{"formula": "FK2MoO3", "sg": "I4mm, No. 107", "xc": "GGA-PBEsol", "width of the frontier d band [eV]": 3.72, "strongest hopping in the frontier d bands [eV]": 0.423, "dimensions in which the strong hoppings join the ions": 2, "spread of the frontier d orbitals' levels [eV]": 0.02}
{"formula": "calcium vanadium oxide CaV2O5", "sg": "Cmcm, No. 63", "case": "bands: r2scan", "xc": "r²SCAN", "width of the frontier d band [eV]": 1.04, "strongest hopping in the frontier d bands [eV]": 0.168, "dimensions in which the strong hoppings join the ions": 1, "spread of the frontier d orbitals' levels [eV]": 0.00}
{"formula": "Br2Cl2CuRb2", "sg": "Cmce, No. 64", "xc": "GGA-PBEsol", "width of the frontier d band [eV]": 0.53, "strongest hopping in the frontier d bands [eV]": 0.056, "dimensions in which the strong hoppings join the ions": 1, "spread of the frontier d orbitals' levels [eV]": 0.00}
{"formula": "belloite (ClCuHO)", "case": "bands: r2scan", "xc": "r²SCAN", "width of the frontier d band [eV]": 1.43, "strongest hopping in the frontier d bands [eV]": 0.193, "dimensions in which the strong hoppings join the ions": 2, "spread of the frontier d orbitals' levels [eV]": 0.63}
{"formula": "AgF2 (argentic fluoride)", "sg": "Cmce, No. 64", "case": "bands: r2scan", "xc": "r²SCAN", "width of the frontier d band [eV]": 1.77, "strongest hopping in the frontier d bands [eV]": 0.210, "dimensions in which the strong hoppings join the ions": 2, "spread of the frontier d orbitals' levels [eV]": 0.00}
{"formula": "thallium copper fluoride Tl2CuF4", "sg": "Cmce, No. 64", "xc": "GGA-PBEsol", "width of the frontier d band [eV]": 0.41, "strongest hopping in the frontier d bands [eV]": 0.060, "dimensions in which the strong hoppings join the ions": 1, "spread of the frontier d orbitals' levels [eV]": 0.00}
{"formula": "cesium vanadium oxide Cs2V4O9", "sg": "I-42d, No. 122", "case": "bands: r2scan", "xc": "r²SCAN", "width of the frontier d band [eV]": 0.98, "strongest hopping in the frontier d bands [eV]": 0.253, "dimensions in which the strong hoppings join the ions": 0.00, "spread of the frontier d orbitals' levels [eV]": 0.00}
{"formula": "K2AgF4 (potassium tetrafluoroargentate(II))", "sg": "P21/c, No. 14", "xc": "GGA-PBEsol", "width of the frontier d band [eV]": 0.14, "strongest hopping in the frontier d bands [eV]": 0.013, "dimensions in which the strong hoppings join the ions": 2, "spread of the frontier d orbitals' levels [eV]": 0.00}
{"formula": "CuGeO3 (copper metagermanate)", "sg": "Cc, No. 9", "xc": "GGA-PBEsol", "width of the frontier d band [eV]": 1.68, "strongest hopping in the frontier d bands [eV]": 0.203, "dimensions in which the strong hoppings join the ions": 2, "spread of the frontier d orbitals' levels [eV]": 0.00}
{"formula": "VOF2·H2O", "sg": "Cm, No. 8", "case": "bands: r2scan", "xc": "r²SCAN", "width of the frontier d band [eV]": 1.39, "strongest hopping in the frontier d bands [eV]": 0.180, "dimensions in which the strong hoppings join the ions": 2, "spread of the frontier d orbitals' levels [eV]": 0.00}
{"formula": "CuF2·2H2O", "sg": "C2/m, No. 12", "xc": "GGA-PBEsol", "width of the frontier d band [eV]": 0.86, "strongest hopping in the frontier d bands [eV]": 0.102, "dimensions in which the strong hoppings join the ions": 2, "spread of the frontier d orbitals' levels [eV]": 0.00}
{"formula": "Sr2CuTeO6 (strontium copper tellurate)", "sg": "I4/m, No. 87", "xc": "GGA-PBEsol", "width of the frontier d band [eV]": 0.65, "strongest hopping in the frontier d bands [eV]": 0.054, "dimensions in which the strong hoppings join the ions": 2, "spread of the frontier d orbitals' levels [eV]": 0.00}
{"formula": "K2CuF4 (potassium tetrafluorocuprate(II))", "sg": "Cmce, No. 64", "xc": "GGA-PBEsol", "width of the frontier d band [eV]": 0.54, "strongest hopping in the frontier d bands [eV]": 0.075, "dimensions in which the strong hoppings join the ions": 1, "spread of the frontier d orbitals' levels [eV]": 0.00}
{"formula": "F3KOV", "sg": "Cmc21, No. 36", "xc": "GGA-PBEsol", "width of the frontier d band [eV]": 1.35, "strongest hopping in the frontier d bands [eV]": 0.168, "dimensions in which the strong hoppings join the ions": 2, "spread of the frontier d orbitals' levels [eV]": 0.00}